We ran PBEsol on V2TaNbC4 (P4/mmm) and found that its heat of formation is -0.53 eV per atom.
When TiNi2Al (No. 225) is calculated with LDA, the electronic density of states near the Fermi level (within about 0.2 eV) is 0.856 states/eV per atom and the average Fermi velocity is 3.085 10⁵ m/s.